Simulation summary

r2SCAN shifted to the HSE06 gap gives Tm3GaO6 (Cmc2_1) (remark: 4f levels left out) a direct-transition absorption onset at α = 1 × 10⁴ cm⁻¹ of 5.54 eV, a calculated absorption edge offset above Eg of 0.20 eV, a direct-transition absorption onset at α = 10 × 10⁴ cm⁻¹ of 6.26 eV, a direct-transition absorption coefficient α(589 nm) of 0.00 per μm and an ideal solar cell efficiency η (thickness L = 0.5 μm, direct absorption) of 0.0 %.
DFT (r2SCAN) gives Li2TiS3 (C2/m) a Pugh ratio (K/G) of 1.46, a longitudinal speed of sound of 6.23 km s⁻¹, a shear wave velocity of 3.73 km s⁻¹, a mean sound velocity vm of 4.13 km s⁻¹, a Debye temperature θD of 484 K and a κph,min of 1.2 W/mK.
DFT (r2SCAN) predicts that Ba2ZnGe (P2_1/m) has a number of electrons in occupied 4p states per Ge atom of 4.3 and a normalized first moment of the occupied Ge 4p projected density of states about EF of -1.48 eV.
DFT (r2SCAN) predicts that SrTiPd6 (P4/mmm) has a number of electrons in occupied 3d states per Ti atom of 2.6, a normalized first moment of the occupied Ti 3d projected density of states about EF of -2.61 eV, a number of electrons in occupied 4d states per Pd atom of 9.4 and a normalized first moment of the occupied Pd 4d projected density of states about EF of -2.64 eV.
DFT (r2SCAN) gives Sc3AlO (Cmcm) a compression modulus of 103 GPa.
r2SCAN shifted to the HSE06 gap predicts that Ca6Al7O16F (I-42d) has a direct-transition absorption onset at α = 1 × 10⁴ cm⁻¹ of 5.86 eV, a calculated absorption edge offset above Eg of 0.41 eV, a direct-transition absorption onset at α = 10 × 10⁴ cm⁻¹ of 6.60 eV, a direct-transition absorption coefficient α(589 nm) of 0.00 per μm and an ideal solar cell efficiency η (thickness L = 0.5 μm, direct absorption) of 0.0 %.
DFT (r2SCAN) gives CuIn2F8 (C2/m) a hole effective mass at 24° from [101] of 1.8 mₑ and a hole effective mass along [010] of 6.1 mₑ.
DFT (r2SCAN) predicts that Zr2Fe5B4 (Fmmm) has an unscreened Drude ħω_p of 2.94 eV, a minimum Drude plasma frequency over polarization directions of 2.68 eV, a lowest plasmon energy of 19.86 eV, a percentage of solar radiation absorbed by an opaque slab of 46 %, a VLT (10 nm film) of 24 % and a hyperbolic window width of 0.00 eV.